Simulation summary

[SevenNet-0+D3(BJ) (machine-learned potential)] cadmium tin zinc oxide CdSnZn2O4 (No. 44) (remark: without LO-TO splitting): highest phonon wavenumber at q = 0 (without LO–TO splitting) = 525 cm-1
[hybrid DFT (HSE06)] AgNbN2 (R-3m): calculated smallest direct gap = 1.841 eV